Relaxed structures from a DFT study of interstitial N at the Si core of the basal 30° Shockley partial in SiC (P63mc)

They can include metastable forms and reference structures, such as a clean host or a free molecule. Learned potentials proposed many of the starting structures, and made any amorphous part.

The defect in the perfect supercell (C448NSi448, charge +3, net moment 0.7 μB), relaxed in r2SCAN:
897
Lattice="18.6574 -20.1532 -1.5388 18.6574 20.1532 1.5388 0 0 12.3107" pbc="T T T"
Si 17.753 -17.627 0.013
C 17.772 -15.743 0.005
Si 15.987 -15.111 0.003
Si 21.329 -15.1 0.006
C 15.993 -13.228 0.003
C 21.324 -13.222 0.003
Si 14.212 -12.594 0.001
Si 19.546 -12.589 0.004
Si 24.881 -12.589 0.002
C 14.215 -10.702 0.001
C 19.546 -10.7 0.003
C 24.877 -10.698 0.002
Si 10.661 -10.078 0
Si 15.991 -10.075 0.002
Si 21.323 -10.073 0.003
Si 26.654 -10.075 0.001
C 10.661 -8.189 0
C 15.992 -8.189 0.001
C 21.322 -8.188 0.001
C 26.652 -8.188 -0.001
Si 7.109 -7.56 -0.001
Si 12.439 -7.558 0.001
Si 17.769 -7.556 0.002
Si 23.099 -7.556 0.001
Si 28.428 -7.559 -0.002
C 7.106 -5.662 0
C 12.438 -5.664 0
C 17.769 -5.664 0
C 23.098 -5.663 -0.001
C 28.428 -5.664 -0.004
Si 5.333 -5.043 -0.004
Si 10.663 -5.041 0
Si 15.992 -5.039 0
Si 21.321 -5.038 -0.001
Si 26.649 -5.039 -0.002
Si 31.976 -5.046 -0.007
C 10.663 -3.151 0.001
C 15.993 -3.152 0
C 21.322 -3.151 0
C 26.651 -3.151 -0.002
C 31.98 -3.154 -0.006
C 5.325 -3.146 0.003
Si 3.553 -2.522 -0.001
Si 8.89 -2.521 0.001
Si 14.217 -2.52 0
Si 19.545 -2.52 -0.001
Si 24.873 -2.52 -0.002
Si 30.198 -2.522 -0.004
C 35.478 -0.652 -0.038
C 3.55 -0.61 0.028
C 8.89 -0.625 0.003
C 14.218 -0.626 0.001
C 19.546 -0.626 0
C 24.874 -0.626 -0.001
C 30.204 -0.627 -0.001
Si 5.363 0.009 0.001
Si 10.671 0 0.002
Si 15.995 -0.002 0.001
Si 21.323 -0.002 0
Si 26.649 -0.001 -0.001
C 15.103 -15.738 1.543
Si 18.656 -15.1 1.547
C 13.326 -13.227 1.54
C 18.656 -13.222 1.543
C 23.992 -13.218 1.544
Si 16.877 -12.589 1.542
Si 22.214 -12.587 1.544
C 11.549 -10.702 1.539
C 16.88 -10.699 1.541
C 22.211 -10.698 1.541
Si 13.326 -10.076 1.54
Si 18.657 -10.073 1.542
Si 23.989 -10.073 1.541
C 7.996 -8.189 1.537
C 13.326 -8.189 1.539
C 18.657 -8.188 1.54
C 23.987 -8.188 1.539
C 29.317 -8.19 1.536
Si 9.774 -7.559 1.539
Si 15.104 -7.557 1.54
Si 20.434 -7.556 1.54
Si 25.764 -7.557 1.538
C 9.773 -5.663 1.539
C 15.104 -5.664 1.539
C 20.433 -5.663 1.539
C 25.763 -5.663 1.537
C 31.092 -5.666 1.533
Si 7.999 -5.042 1.538
Si 13.328 -5.04 1.539
Si 18.657 -5.039 1.538
Si 23.985 -5.038 1.537
Si 29.313 -5.041 1.535
C 7.997 -3.151 1.54
C 13.328 -3.152 1.539
C 18.657 -3.152 1.539
C 23.986 -3.151 1.538
C 29.315 -3.152 1.535
Si 6.227 -2.522 1.54
Si 11.553 -2.52 1.539
Si 16.881 -2.52 1.538
Si 22.209 -2.519 1.538
Si 27.536 -2.52 1.536
Si 32.861 -2.524 1.532
C 6.23 -0.622 1.546
C 11.554 -0.626 1.541
C 16.882 -0.626 1.539
C 22.21 -0.626 1.538
C 27.539 -0.626 1.538
C 32.876 -0.627 1.538
Si 8.016 0.003 1.542
Si 13.333 -0.001 1.54
Si 18.659 -0.002 1.539
Si 23.986 -0.001 1.538
Si 29.312 -0.001 1.538
Si 34.64 0.007 1.534
C 8.004 1.891 1.543
C 13.33 1.886 1.539
C 18.658 1.886 1.538
C 23.987 1.887 1.538
C 29.317 1.887 1.538
C 34.649 1.886 1.541
Si 9.785 2.522 1.541
Si 15.107 2.517 1.539
Si 20.435 2.517 1.538
Si 25.763 2.519 1.538
Si 31.089 2.521 1.539
Si 4.502 2.572 1.548
C 4.457 4.442 1.545
C 9.777 4.415 1.54
C 15.105 4.411 1.538
C 20.435 4.411 1.537
C 25.764 4.412 1.538
C 31.094 4.413 1.54
Si 8.005 5.044 1.541
Si 13.329 5.036 1.538
Si 18.658 5.034 1.536
Si 23.987 5.036 1.537
Si 29.314 5.038 1.539
C 7.998 6.929 1.541
C 13.327 6.923 1.538
C 18.658 6.922 1.536
C 23.988 6.925 1.537
C 29.318 6.926 1.539
Si 11.551 7.556 1.538
Si 16.88 7.551 1.536
Si 22.211 7.553 1.536
Si 27.54 7.557 1.538
C 16.878 9.446 1.535
C 22.211 9.448 1.535
C 11.548 9.45 1.538
C 27.542 9.451 1.538
Si 13.325 10.071 1.536
Si 18.656 10.063 1.534
Si 23.989 10.071 1.537
C 13.323 11.961 1.534
C 18.654 11.955 1.529
C 23.988 11.962 1.536
Si 15.098 12.584 1.532
Si 20.435 12.573 1.531
C 15.1 14.484 1.53
C 20.43 14.473 1.53
Si 18.633 15.027 1.496
C 18.611 16.902 1.458
Si 16.843 17.59 1.507
C 18.652 -18.184 1.585
Si 20.454 -17.585 1.575
C 20.439 -15.716 1.552
Si 2.94 0.139 1.61
C 2.706 1.965 1.562
Si 18.577 -20.01 1.799
C 1.141 -0.263 1.971
N 19.288 19.131 2.63
Si 19.499 17.355 2.989
Si 17.741 -17.58 3.128
C 17.763 -15.711 3.095
Si 15.979 -15.099 3.084
Si 21.331 -15.097 3.092
C 15.989 -13.22 3.081
C 21.325 -13.219 3.085
Si 14.21 -12.59 3.079
Si 19.547 -12.587 3.083
Si 24.881 -12.588 3.083
C 14.214 -10.699 3.079
C 19.546 -10.698 3.081
C 24.877 -10.698 3.08
Si 10.661 -10.077 3.078
Si 15.991 -10.074 3.08
Si 21.323 -10.073 3.081
Si 26.654 -10.075 3.079
C 10.661 -8.189 3.077
C 15.992 -8.188 3.079
C 21.322 -8.188 3.079
C 26.652 -8.188 3.077
Si 7.11 -7.561 3.077
Si 12.439 -7.558 3.078
Si 17.769 -7.556 3.079
Si 23.099 -7.556 3.079
Si 28.428 -7.559 3.075
C 7.108 -5.664 3.077
C 12.439 -5.664 3.078
C 17.769 -5.663 3.078
C 23.098 -5.663 3.077
C 28.427 -5.664 3.074
Si 5.336 -5.047 3.078
Si 10.664 -5.041 3.077
Si 15.992 -5.039 3.077
Si 21.321 -5.038 3.077
Si 26.649 -5.039 3.075
Si 31.976 -5.044 3.071
C 5.329 -3.153 3.076
C 10.663 -3.152 3.079
C 15.993 -3.152 3.078
C 21.322 -3.151 3.077
C 26.651 -3.151 3.075
C 31.981 -3.152 3.071
Si 3.561 -2.533 3.085
Si 8.891 -2.521 3.079
Si 14.217 -2.52 3.078
Si 19.545 -2.52 3.077
Si 24.873 -2.519 3.076
Si 30.2 -2.521 3.073
C 3.614 -0.627 3.141
C 8.892 -0.625 3.083
C 14.217 -0.626 3.079
C 19.546 -0.626 3.077
C 24.874 -0.626 3.077
C 30.205 -0.626 3.075
C 35.56 -0.61 3.078
Si 5.402 0.011 3.107
Si 10.672 0 3.08
Si 15.995 -0.002 3.078
Si 21.322 -0.002 3.078
Si 26.649 -0.001 3.077
Si 31.975 0.001 3.074
C 5.349 1.897 3.089
C 10.667 1.888 3.08
C 15.994 1.886 3.077
C 21.322 1.886 3.077
C 26.651 1.887 3.077
C 31.982 1.888 3.078
Si 7.132 2.53 3.087
Si 12.445 2.519 3.079
Si 17.771 2.517 3.077
Si 23.099 2.518 3.077
Si 28.426 2.519 3.077
Si 33.75 2.526 3.083
C 7.115 4.419 3.082
C 12.441 4.412 3.078
C 17.77 4.411 3.076
C 23.1 4.412 3.076
C 28.429 4.413 3.078
Si 10.667 5.039 3.079
Si 15.993 5.034 3.076
Si 21.322 5.035 3.075
Si 26.651 5.037 3.077
Si 31.978 5.041 3.079
Si 5.345 5.056 3.09
C 10.663 6.926 3.078
C 15.992 6.923 3.076
C 21.323 6.923 3.075
C 26.653 6.925 3.077
Si 8.887 7.56 3.079
Si 14.215 7.553 3.076
Si 19.546 7.551 3.074
Si 24.876 7.555 3.076
Si 30.204 7.558 3.078
C 14.213 9.448 3.075
C 19.546 9.447 3.073
C 8.884 9.453 3.078
C 24.876 9.451 3.076
Si 10.661 10.075 3.077
Si 15.989 10.066 3.074
Si 21.323 10.066 3.075
Si 26.654 10.074 3.077
C 15.987 11.956 3.072
C 21.323 11.958 3.074
Si 12.435 12.591 3.074
Si 17.762 12.572 3.072
Si 23.102 12.584 3.075
C 17.763 14.472 3.066
C 23.102 14.486 3.075
Si 15.983 15.099 3.07
Si 21.328 15.075 3.072
C 15.989 17.002 3.069
C 21.31 16.997 3.071
C 18.655 -18.258 4.633
Si 20.437 -17.62 4.636
C 15.1 -15.736 4.622
C 20.435 -15.733 4.625
Si 18.659 -15.096 4.632
C 13.325 -13.226 4.618
C 18.658 -13.218 4.624
C 23.99 -13.224 4.621
Si 16.878 -12.588 4.621
Si 22.215 -12.588 4.623
C 11.549 -10.701 4.617
C 16.88 -10.699 4.619
C 22.211 -10.698 4.62
Si 13.325 -10.075 4.618
Si 18.657 -10.074 4.62
Si 23.989 -10.073 4.62
C 7.996 -8.189 4.616
C 13.326 -8.189 4.617
C 18.657 -8.188 4.618
C 23.987 -8.188 4.617
C 29.317 -8.19 4.614
Si 9.774 -7.559 4.617
Si 15.104 -7.557 4.618
Si 20.434 -7.556 4.618
Si 25.764 -7.557 4.616
C 9.774 -5.664 4.617
C 15.104 -5.664 4.617
C 20.434 -5.663 4.617
C 25.763 -5.663 4.614
C 31.092 -5.665 4.609
Si 8 -5.043 4.617
Si 13.328 -5.04 4.617
Si 18.657 -5.039 4.616
Si 23.985 -5.038 4.615
Si 29.313 -5.041 4.612
C 7.999 -3.152 4.617
C 13.328 -3.152 4.617
C 18.657 -3.152 4.617
C 23.986 -3.151 4.615
C 29.315 -3.152 4.612
Si 6.228 -2.525 4.621
Si 11.554 -2.521 4.617
Si 16.881 -2.52 4.616
Si 22.209 -2.519 4.615
Si 27.536 -2.52 4.613
Si 32.865 -2.524 4.608
C 6.243 -0.627 4.639
C 11.554 -0.626 4.619
C 16.882 -0.626 4.617
C 22.21 -0.626 4.616
C 27.539 -0.626 4.614
C 32.868 -0.626 4.612
Si 8.022 0.002 4.628
Si 13.333 -0.002 4.618
Si 18.659 -0.002 4.617
Si 23.986 -0.001 4.616
Si 29.312 -0.001 4.614
Si 34.626 0.008 4.63
C 2.674 1.897 4.633
C 8.007 1.889 4.624
C 13.33 1.886 4.617
C 18.658 1.886 4.615
C 23.987 1.887 4.615
C 29.316 1.887 4.615
C 34.645 1.895 4.624
Si 4.46 2.533 4.631
Si 9.786 2.522 4.621
Si 15.108 2.517 4.617
Si 20.435 2.517 4.616
Si 25.762 2.519 4.616
Si 31.087 2.522 4.617
C 4.447 4.421 4.623
C 9.778 4.415 4.619
C 15.105 4.411 4.615
C 20.435 4.411 4.615
C 25.764 4.413 4.616
C 31.094 4.414 4.618
Si 8.005 5.043 4.622
Si 13.33 5.036 4.616
Si 18.658 5.034 4.614
Si 23.987 5.036 4.615
Si 29.314 5.039 4.616
C 7.998 6.929 4.619
C 13.327 6.924 4.615
C 18.658 6.923 4.614
C 23.988 6.925 4.615
C 29.318 6.926 4.617
Si 11.551 7.557 4.616
Si 16.88 7.552 4.614
Si 22.211 7.553 4.614
Si 27.54 7.557 4.615
C 16.88 9.447 4.612
C 22.212 9.449 4.614
C 11.549 9.451 4.615
C 27.541 9.452 4.616
Si 13.325 10.072 4.614
Si 18.657 10.065 4.613
Si 23.989 10.071 4.615
C 13.324 11.962 4.612
C 18.656 11.957 4.611
C 23.988 11.963 4.614
Si 15.099 12.587 4.611
Si 20.434 12.579 4.614
C 15.1 14.486 4.608
C 20.433 14.482 4.613
Si 18.65 15.074 4.612
C 18.657 16.996 4.595
Si 16.878 17.631 4.605
C 0.913 -0.628 4.683
Si 2.695 0.017 4.665
Si 31.976 -5.044 6.147
C 31.98 -3.153 6.146
Si 30.199 -2.522 6.149
C 15.99 11.96 6.149
Si 17.765 12.581 6.149
C 17.764 14.483 6.147
Si 15.984 15.107 6.145
C 15.993 17.005 6.141
Si 17.758 -17.621 6.169
C 17.767 -15.735 6.165
Si 15.986 -15.108 6.16
Si 21.328 -15.108 6.164
C 15.991 -13.225 6.159
C 21.324 -13.225 6.161
Si 14.212 -12.593 6.157
Si 19.547 -12.589 6.162
Si 24.88 -12.592 6.159
C 14.215 -10.701 6.157
C 19.546 -10.699 6.16
C 24.877 -10.7 6.157
Si 10.661 -10.078 6.156
Si 15.991 -10.075 6.158
Si 21.323 -10.073 6.159
Si 26.654 -10.076 6.156
C 10.661 -8.189 6.155
C 15.992 -8.189 6.157
C 21.322 -8.188 6.157
C 26.651 -8.189 6.154
Si 7.109 -7.561 6.155
Si 12.439 -7.558 6.157
Si 17.769 -7.556 6.157
Si 23.099 -7.556 6.156
Si 28.427 -7.559 6.153
C 7.108 -5.664 6.155
C 12.439 -5.664 6.156
C 17.769 -5.664 6.156
C 23.098 -5.663 6.155
C 28.427 -5.664 6.151
Si 5.334 -5.045 6.155
Si 10.664 -5.041 6.155
Si 15.992 -5.039 6.155
Si 21.321 -5.038 6.155
Si 26.649 -5.039 6.152
C 5.333 -3.151 6.157
C 10.664 -3.152 6.157
C 15.993 -3.152 6.156
C 21.322 -3.151 6.155
C 26.65 -3.151 6.152
Si 3.563 -2.523 6.162
Si 8.891 -2.522 6.158
Si 14.217 -2.52 6.156
Si 19.545 -2.52 6.155
Si 24.872 -2.519 6.153
C 3.569 -0.625 6.18
C 8.894 -0.626 6.164
C 14.218 -0.626 6.156
C 19.546 -0.626 6.155
C 24.874 -0.626 6.154
C 30.202 -0.626 6.151
C 35.534 -0.625 6.154
Si 5.35 0.003 6.173
Si 10.673 -0.001 6.16
Si 15.995 -0.002 6.156
Si 21.323 -0.002 6.155
Si 26.648 -0.001 6.153
Si 31.971 0 6.153
Si 37.299 0.009 6.205
C 5.338 1.89 6.165
C 10.667 1.887 6.159
C 15.994 1.886 6.155
C 21.323 1.886 6.154
C 26.651 1.887 6.154
C 31.978 1.887 6.156
Si 7.12 2.524 6.163
Si 12.445 2.519 6.157
Si 17.771 2.517 6.155
Si 23.099 2.518 6.155
Si 28.425 2.52 6.154
Si 33.745 2.528 6.163
C 7.112 4.416 6.159
C 12.441 4.412 6.155
C 17.77 4.411 6.154
C 23.1 4.412 6.154
C 28.429 4.413 6.155
Si 5.338 5.045 6.163
Si 10.667 5.039 6.157
Si 15.993 5.034 6.153
Si 21.322 5.035 6.153
Si 26.65 5.037 6.154
Si 31.976 5.042 6.158
C 10.663 6.926 6.156
C 15.992 6.923 6.153
C 21.323 6.923 6.153
C 26.653 6.926 6.155
Si 8.888 7.56 6.157
Si 14.216 7.554 6.153
Si 19.546 7.551 6.152
Si 24.876 7.555 6.154
Si 30.204 7.559 6.156
C 14.214 9.449 6.152
C 19.546 9.447 6.151
C 8.884 9.452 6.156
C 24.877 9.451 6.154
Si 10.661 10.075 6.155
Si 15.991 10.068 6.152
Si 21.324 10.068 6.153
Si 26.654 10.074 6.155
C 21.323 11.96 6.152
Si 12.434 12.592 6.151
Si 23.101 12.589 6.154
C 23.099 14.489 6.154
Si 21.325 15.103 6.154
C 21.323 17.006 6.154
Si 19.551 17.618 6.152
C 18.656 -18.27 7.701
Si 20.436 -17.628 7.7
C 15.102 -15.739 7.698
C 20.435 -15.74 7.702
Si 18.659 -15.111 7.702
C 13.326 -13.227 7.696
C 18.657 -13.228 7.701
C 23.99 -13.225 7.698
Si 16.879 -12.593 7.698
Si 22.214 -12.591 7.699
C 11.549 -10.702 7.695
C 16.881 -10.702 7.697
C 22.211 -10.7 7.698
Si 13.326 -10.077 7.696
Si 18.657 -10.074 7.698
Si 23.989 -10.074 7.696
C 7.996 -8.189 7.693
C 13.326 -8.19 7.695
C 18.657 -8.189 7.696
C 23.987 -8.188 7.694
C 29.316 -8.19 7.691
Si 9.774 -7.559 7.694
Si 15.104 -7.557 7.696
Si 20.434 -7.556 7.696
Si 25.764 -7.557 7.694
C 9.773 -5.664 7.694
C 15.104 -5.664 7.695
C 20.433 -5.663 7.694
C 25.763 -5.663 7.692
C 31.09 -5.667 7.685
Si 7.999 -5.042 7.694
Si 13.328 -5.04 7.694
Si 18.657 -5.039 7.694
Si 23.985 -5.038 7.693
Si 29.312 -5.042 7.688
C 7.998 -3.152 7.696
C 13.328 -3.152 7.695
C 18.658 -3.152 7.694
C 23.986 -3.151 7.693
C 29.313 -3.153 7.688
Si 6.226 -2.522 7.697
Si 11.553 -2.521 7.695
Si 16.881 -2.52 7.694
Si 22.209 -2.519 7.693
Si 27.535 -2.52 7.69
Si 32.861 -2.525 7.684
C 0.896 -0.634 7.696
C 6.226 -0.625 7.706
C 11.555 -0.626 7.698
C 16.882 -0.626 7.694
C 22.21 -0.626 7.694
C 27.537 -0.626 7.691
C 32.863 -0.628 7.688
Si 2.675 0.002 7.712
Si 8.008 0 7.702
Si 13.333 -0.002 7.696
Si 18.659 -0.002 7.695
Si 23.986 -0.001 7.694
Si 29.308 -0.001 7.69
Si 34.629 0.001 7.688
C 2.668 1.887 7.706
C 8.002 1.888 7.699
C 13.331 1.886 7.695
C 18.658 1.886 7.693
C 23.987 1.886 7.693
C 29.314 1.887 7.693
C 34.644 1.888 7.697
Si 4.45 2.525 7.703
Si 9.781 2.52 7.697
Si 15.108 2.517 7.694
Si 20.435 2.517 7.694
Si 25.763 2.518 7.694
Si 31.086 2.521 7.694
C 4.444 4.415 7.7
C 9.776 4.413 7.696
C 15.105 4.411 7.693
C 20.435 4.411 7.692
C 25.764 4.412 7.693
C 31.093 4.414 7.696
Si 8.002 5.041 7.697
Si 13.33 5.036 7.693
Si 18.658 5.034 7.691
Si 23.987 5.036 7.692
Si 29.314 5.039 7.694
C 7.998 6.927 7.696
C 13.328 6.924 7.693
C 18.658 6.922 7.691
C 23.988 6.925 7.693
C 29.317 6.926 7.695
Si 11.552 7.557 7.694
Si 16.881 7.552 7.691
Si 22.211 7.553 7.691
Si 27.54 7.557 7.694
C 16.88 9.448 7.69
C 22.212 9.449 7.691
C 11.549 9.451 7.693
C 27.541 9.451 7.694
Si 13.325 10.072 7.692
Si 18.657 10.066 7.689
Si 23.989 10.072 7.692
C 13.324 11.962 7.689
C 18.657 11.959 7.686
C 23.988 11.963 7.692
Si 15.099 12.588 7.687
Si 20.434 12.586 7.69
C 15.099 14.487 7.682
C 20.432 14.488 7.689
Si 18.654 15.1 7.685
C 18.653 16.996 7.677
Si 16.873 17.626 7.685
Si 17.758 -17.633 9.231
C 17.771 -15.748 9.245
Si 15.987 -15.114 9.238
Si 21.326 -15.11 9.238
C 15.993 -13.23 9.237
C 21.323 -13.227 9.239
Si 14.213 -12.595 9.234
Si 19.547 -12.592 9.238
Si 24.881 -12.59 9.233
C 14.216 -10.703 9.234
C 19.546 -10.701 9.236
C 24.877 -10.699 9.234
Si 10.661 -10.078 9.234
Si 15.992 -10.076 9.235
Si 21.323 -10.074 9.236
Si 26.654 -10.076 9.233
C 10.661 -8.189 9.233
C 15.992 -8.19 9.234
C 21.322 -8.188 9.234
C 26.652 -8.188 9.232
Si 7.109 -7.56 9.232
Si 12.439 -7.558 9.234
Si 17.769 -7.556 9.235
Si 23.099 -7.556 9.234
Si 28.428 -7.559 9.231
C 7.107 -5.664 9.233
C 12.438 -5.664 9.233
C 17.769 -5.664 9.233
C 23.098 -5.663 9.232
C 28.427 -5.664 9.229
Si 5.333 -5.044 9.231
Si 10.663 -5.041 9.233
Si 15.992 -5.039 9.233
Si 21.321 -5.038 9.232
Si 26.649 -5.039 9.23
Si 31.973 -5.047 9.223
C 5.33 -3.151 9.234
C 10.663 -3.152 9.235
C 15.993 -3.152 9.233
C 21.322 -3.151 9.233
C 26.651 -3.151 9.231
C 31.974 -3.156 9.221
Si 3.559 -2.524 9.231
Si 8.889 -2.521 9.235
Si 14.217 -2.52 9.233
Si 19.545 -2.52 9.232
Si 24.873 -2.52 9.231
Si 30.195 -2.523 9.226
C 8.89 -0.626 9.238
C 14.218 -0.626 9.234
C 19.546 -0.626 9.233
C 24.874 -0.626 9.232
C 30.196 -0.627 9.227
C 35.526 -0.632 9.219
Si 5.34 0.002 9.24
Si 10.67 -0.001 9.236
Si 15.996 -0.002 9.234
Si 21.323 -0.002 9.233
Si 26.649 -0.001 9.232
Si 31.962 -0.001 9.222
Si 37.296 -0.001 9.192
C 5.335 1.888 9.241
C 10.666 1.887 9.235
C 15.994 1.886 9.232
C 21.323 1.886 9.232
C 26.651 1.886 9.232
C 31.978 1.886 9.232
Si 7.117 2.523 9.237
Si 12.445 2.518 9.234
Si 17.771 2.517 9.233
Si 23.099 2.518 9.232
Si 28.425 2.519 9.233
Si 33.748 2.525 9.232
C 7.11 4.415 9.236
C 12.441 4.412 9.232
C 17.77 4.411 9.231
C 23.1 4.412 9.232
C 28.429 4.413 9.233
Si 5.337 5.043 9.237
Si 10.666 5.038 9.233
Si 15.994 5.034 9.231
Si 21.323 5.034 9.231
Si 26.65 5.037 9.232
Si 31.978 5.041 9.235
C 10.663 6.925 9.233
C 15.992 6.923 9.23
C 21.323 6.923 9.23
C 26.653 6.925 9.233
Si 8.888 7.559 9.233
Si 14.215 7.553 9.231
Si 19.546 7.551 9.229
Si 24.876 7.555 9.231
Si 30.205 7.558 9.233
C 14.214 9.448 9.23
C 19.547 9.446 9.227
C 8.884 9.452 9.233
C 24.877 9.451 9.231
Si 10.661 10.075 9.232
Si 15.99 10.068 9.229
Si 21.323 10.069 9.229
Si 26.654 10.074 9.233
C 15.989 11.958 9.225
C 21.322 11.961 9.228
Si 12.433 12.591 9.228
Si 17.764 12.581 9.223
Si 23.1 12.59 9.23
C 17.762 14.479 9.216
C 23.099 14.489 9.231
Si 15.983 15.102 9.22
Si 21.324 15.105 9.229
C 15.984 16.996 9.218
C 21.322 17 9.231
Si 19.545 17.618 9.218
C 3.556 -0.626 9.251
C 0.884 -0.651 10.715
Si 34.596 -0.003 10.731
C 18.645 16.984 10.744
C 18.668 -18.315 10.799
Si 20.449 -17.629 10.772
C 15.102 -15.742 10.776
C 20.433 -15.744 10.781
Si 18.658 -15.108 10.779
C 13.326 -13.228 10.774
C 18.658 -13.228 10.777
C 23.991 -13.219 10.773
Si 16.879 -12.593 10.775
Si 22.214 -12.589 10.774
C 11.55 -10.702 10.772
C 16.881 -10.702 10.774
C 22.211 -10.699 10.774
Si 13.326 -10.077 10.773
Si 18.657 -10.074 10.775
Si 23.989 -10.074 10.774
C 7.996 -8.189 10.771
C 13.327 -8.19 10.772
C 18.657 -8.189 10.773
C 23.987 -8.188 10.772
C 29.316 -8.19 10.769
Si 9.774 -7.559 10.772
Si 15.104 -7.557 10.773
Si 20.434 -7.556 10.773
Si 25.764 -7.557 10.771
C 9.773 -5.663 10.772
C 15.104 -5.664 10.772
C 20.434 -5.663 10.772
C 25.763 -5.663 10.77
C 31.092 -5.666 10.765
Si 7.998 -5.041 10.771
Si 13.328 -5.04 10.772
Si 18.657 -5.039 10.771
Si 23.985 -5.039 10.77
Si 29.313 -5.042 10.767
C 7.996 -3.151 10.774
C 13.328 -3.152 10.773
C 18.658 -3.152 10.772
C 23.986 -3.151 10.771
C 29.315 -3.152 10.768
Si 6.224 -2.522 10.772
Si 11.553 -2.52 10.773
Si 16.881 -2.52 10.771
Si 22.209 -2.519 10.771
Si 27.536 -2.52 10.769
Si 32.852 -2.531 10.757
C 6.224 -0.625 10.777
C 11.554 -0.626 10.774
C 16.882 -0.626 10.772
C 22.21 -0.626 10.771
C 27.538 -0.626 10.771
C 32.846 -0.633 10.759
Si 2.667 0.007 10.778
Si 8.009 0.001 10.775
Si 13.333 -0.002 10.773
Si 18.659 -0.002 10.772
Si 23.986 -0.001 10.772
Si 29.311 -0.002 10.77
C 2.667 1.886 10.781
C 8.002 1.888 10.775
C 13.33 1.886 10.772
C 18.658 1.886 10.771
C 23.987 1.886 10.771
C 29.316 1.886 10.771
C 34.643 1.882 10.772
Si 4.454 2.527 10.776
Si 9.783 2.521 10.773
Si 15.107 2.517 10.772
Si 20.435 2.517 10.771
Si 25.763 2.518 10.771
Si 31.088 2.52 10.772
C 4.444 4.416 10.778
C 9.777 4.414 10.773
C 15.105 4.411 10.77
C 20.435 4.411 10.77
C 25.764 4.412 10.771
C 31.094 4.412 10.774
Si 8.004 5.042 10.772
Si 13.329 5.035 10.77
Si 18.658 5.034 10.769
Si 23.987 5.036 10.77
Si 29.314 5.038 10.772
C 7.998 6.928 10.773
C 13.327 6.923 10.77
C 18.658 6.922 10.769
C 23.988 6.924 10.77
C 29.318 6.925 10.772
Si 11.551 7.556 10.771
Si 16.88 7.551 10.768
Si 22.211 7.553 10.768
Si 27.54 7.557 10.771
C 11.548 9.45 10.77
C 16.879 9.446 10.767
C 22.212 9.448 10.768
C 27.542 9.451 10.771
Si 13.324 10.07 10.769
Si 18.658 10.063 10.765
Si 23.989 10.072 10.77
C 13.322 11.96 10.766
C 18.657 11.952 10.759
C 23.988 11.963 10.769
Si 15.096 12.583 10.762
Si 20.433 12.583 10.766
C 15.093 14.48 10.756
C 20.43 14.485 10.766
Si 18.649 15.089 10.751
Si 16.867 17.619 10.752
Si 37.172 -0.004 12.08
Si 31.973 -0.002 12.308
C 5.342 1.896 12.318
C 10.666 1.887 12.312
C 15.994 1.886 12.31
C 21.323 1.886 12.31
C 26.651 1.887 12.31
C 31.982 1.885 12.311
Si 7.127 2.527 12.312
Si 12.445 2.519 12.311
Si 17.771 2.517 12.31
Si 23.099 2.518 12.31
Si 28.426 2.519 12.311
Si 33.75 2.522 12.311
C 7.114 4.418 12.313
C 12.441 4.412 12.31
C 17.77 4.411 12.309
C 23.1 4.412 12.309
C 28.429 4.412 12.311
Si 10.667 5.038 12.311
Si 15.993 5.034 12.308
Si 21.322 5.034 12.308
Si 26.651 5.037 12.31
Si 31.978 5.039 12.312
Si 5.344 5.054 12.308
C 10.663 6.926 12.311
C 15.992 6.922 12.308
C 21.323 6.923 12.308
C 26.653 6.925 12.31
Si 8.887 7.56 12.311
Si 14.214 7.552 12.308
Si 19.546 7.551 12.307
Si 24.876 7.555 12.309
Si 30.205 7.558 12.311
C 14.212 9.446 12.307
C 19.546 9.446 12.305
C 8.884 9.452 12.311
C 24.876 9.45 12.308
Si 10.661 10.075 12.31
Si 15.987 10.063 12.306
Si 21.323 10.066 12.306
Si 26.654 10.074 12.31
C 15.983 11.951 12.303
C 21.323 11.957 12.304
Si 12.434 12.591 12.306
Si 17.759 12.563 12.292
Si 23.101 12.588 12.307
C 17.749 14.452 12.276
C 23.098 14.488 12.309
Si 15.976 15.091 12.291
Si 21.324 15.1 12.304
C 15.973 16.984 12.285
C 21.32 17.003 12.31
Si 19.538 17.589 12.268
